Simulation summary

crystal	space group	method	calculated band gap [eV]
PtTeCl$_{2}$	C2/m	HSE06	2.4
Ta$_{3}$W$_{5}$Ni$_{2}$	P4mm	PBE	0.0
Sr$_{3}$Pb$_{2}$O$_{7}$	Cmc2$_{1}$	DD-r2SCANH with spin-orbit coupling	2.6
LaSbSe	P4/nmm	PBE	0.0